{"compound": "conversion of [TiO(OH)4]²⁻ and C6H6O3 to [TiO(C6H5O3)(OH)3]²⁻ and H2O in the aqueous phase", "system": "ligand, in any protonation state: maltolate", "method": "ωB97M-V/C-PCM//B3LYP-D4 with no outer waters", "remark": "not checked against measurements, and ωB97M-V/SMD's mean absolute error on binding constants is 9.3 log units", "decadic logarithm of K_eq at 25 °C": 4.9}
{"compound": "Pt(OH)4(H2O)2(aq) + H⁺ + HSO4⁻ = Pt(SO4)(OH)2(H2O)3(aq) + H2O", "system": "ligand, in any protonation state: sulfate", "method": "r2SCAN-D4/SMD//B3LYP-D4 with 12 explicit outer waters", "remark": "not checked against measurements, and ωB97M-V/SMD's mean absolute error on binding constants is 2.5 log units", "decadic logarithm of K_eq at 25 °C": 2.7}
{"compound": "the aqueous equilibrium [CrO2(OH)2] + H3PO4 ⇌ [CrO3(H3PO4)] + H2O", "system": "ligand, in any protonation state: phosphate", "method": "DLPNO-CCSD(T)/CBS//B3LYP-D4 plus ωB97M-V/SMD solvation with no outer waters", "remark": "not checked against measurements, and ωB97M-V/SMD's mean absolute error on binding constants is 9.3 log units; a large T1 diagnostic", "decadic logarithm of K_eq at 25 °C": 3.1}
{"compound": "conversion of [Hf(C2H3O2)(OH)5]²⁻ and C2H4O2 to [Hf(C2H3O2)2(OH)4]²⁻ and H2O in the aqueous phase", "system": "ligand, in any protonation state: acetate", "method": "DLPNO-CCSD(T)/CBS//B3LYP-D4 plus ωB97M-V/SMD solvation with no outer waters", "remark": "not checked against measurements, and ωB97M-V/SMD's mean absolute error on binding constants is 9.3 log units", "decadic logarithm of K_eq at 25 °C": 5.1}
{"compound": "conversion of [Ge(OH)6]²⁻ and C9H7NO to [Ge(C9H6NO)(OH)5]²⁻ and H2O in the aqueous phase", "system": "ligand, in any protonation state: 8-hydroxyquinolinate", "method": "PBE0-D3(BJ)/SMD//B3LYP-D4 with no outer waters", "remark": "not checked against measurements, and ωB97M-V/SMD's mean absolute error on binding constants is 9.3 log units", "decadic logarithm of K_eq at 25 °C": 0.0}
{"compound": "formation of [Hf(C2H4NO2)(C2H5NO2)(OH)(H2O)3]²⁺ from [Hf(C2H5NO2)(OH)2(H2O)3]²⁺ and C2H5NO2 in aqueous solution with release of H2O", "system": "ligand, in any protonation state: glycinate", "method": "ωB97M-V/SMD//B3LYP-D4 with 12 explicit outer waters", "remark": "not checked against measurements, and ωB97M-V/SMD's mean absolute error on binding constants is 2.5 log units", "decadic logarithm of K_eq at 25 °C": 0.4, "standard molar Gibbs energy of reaction at 25 °C [kJ/mol]": -2.4}
{"compound": "exchange reaction HF + [TaOF2(OH)2(H2O)]⁻ ⇌ H2O + [TaOF3(OH)(H2O)]⁻ in aq. solution", "method": "r2SCAN-D4/SMD//B3LYP-D4 with no outer waters", "remark": "not checked against measurements, and ωB97M-V/SMD's mean absolute error on binding constants is 9.3 log units", "decadic logarithm of K_eq at 25 °C": 10.4}
{"compound": "reaction [WO(OH)3(H2O)2] + C6H8O7 ⇌ [WO(C6H6O7)(OH)(H2O)] + 3 H2O in aqueous solution", "system": "ligand, in any protonation state: citrate", "method": "ωB97M-V/SMD//B3LYP-D4 with no outer waters", "remark": "not checked against measurements, and ωB97M-V/SMD's mean absolute error on binding constants is 9.3 log units", "decadic logarithm of K_eq at 25 °C": 7.7, "standard molar Gibbs energy of reaction at 25 °C [kJ/mol]": -44.2}
{"compound": "binding of C6H6O to [Ge(OH)4] in water to give [Ge(C6H5O)(OH)3(H2O)]", "system": "ligand, in any protonation state: phenolate", "method": "r2SCAN-D4/SMD//B3LYP-D4 with no outer waters", "remark": "not checked against measurements, and ωB97M-V/SMD's mean absolute error on binding constants is 9.3 log units", "decadic logarithm of K_eq at 25 °C": -6.4}
{"compound": "the aqueous equilibrium [Zr(H2PO4)(OH)(H2O)6]²⁺ + H3PO4 ⇌ [Zr(H2PO4)2(H2O)6]²⁺ + H2O", "system": "ligand, in any protonation state: phosphate", "method": "ωB97M-V/SMD//B3LYP-D4 with no outer waters", "remark": "not checked against measurements, and ωB97M-V/SMD's mean absolute error on binding constants is 9.3 log units", "decadic logarithm of K_eq at 25 °C": 7.9, "standard molar Gibbs energy of reaction at 25 °C [kJ/mol]": -45.3}
{"compound": "conversion of [WO4]²⁻ and C2H5NO2 to [WO3(C2H3NO2)]²⁻ and H2O in the aqueous phase", "system": "ligand, in any protonation state: acetohydroxamate", "method": "r2SCAN-D4/SMD//B3LYP-D4 with no outer waters", "remark": "not checked against measurements, and ωB97M-V/SMD's mean absolute error on binding constants is 9.3 log units", "decadic logarithm of K_eq at 25 °C": 2.3}
{"compound": "the aqueous equilibrium [Sn(C3H2O4)(OH)2(H2O)2] + C3H4O4 ⇌ [Sn(C3H2O4)2(H2O)2] + 2 H2O", "system": "ligand, in any protonation state: malonate", "method": "r2SCAN-D4/SMD//B3LYP-D4 with 12 explicit outer waters", "remark": "not checked against measurements, and ωB97M-V/SMD's mean absolute error on binding constants is 2.5 log units", "decadic logarithm of K_eq at 25 °C": 1.2}
{"compound": "the aqueous equilibrium [NbO(C2H4NO2)(OH)2(H2O)] + C2H5NO2 ⇌ [NbO(C2H4NO2)(C2H5NO2)(OH)2] + H2O", "system": "ligand, in any protonation state: glycinate", "method": "ωB97M-V/SMD//B3LYP-D4 with 12 explicit outer waters plus a DLPNO-CCSD(T) correction found without them", "remark": "not checked against measurements, and ωB97M-V/SMD's mean absolute error on binding constants is 2.5 log units", "decadic logarithm of K_eq at 25 °C": 2.8}
{"compound": "exchange reaction C3H4O4 + [WO2(C3H2O4)(OH)(H2O)]⁻ ⇌ H2O + [WO2(C3H3O4)2(OH)]⁻ in aq. solution", "system": "ligand, in any protonation state: malonate", "method": "PBE0-D3(BJ)/SMD//B3LYP-D4 with 12 explicit outer waters", "remark": "not checked against measurements, and ωB97M-V/SMD's mean absolute error on binding constants is 2.5 log units", "decadic logarithm of K_eq at 25 °C": -4.0}